Simulation summary

Formula  Space group  Case  Functional  Remark  Formation energy E_f [eV]
ordered Sc0.6In0.4N  C2/m  neutral O in an interstitial position, 30-atom host supercell, chemical potentials taken from the elemental phases  DFT-PBE  doubtful: it includes the strain energy of another functional's geometry  1.2
VTaSe4  P-6m2  neutral Se vacancy (next to 3 V), 24-atom host supercell, chemical potentials taken from the elemental phases  PET-OMat-S (machine-learned potential)  doubtful: it includes the strain energy of another functional's geometry  1.7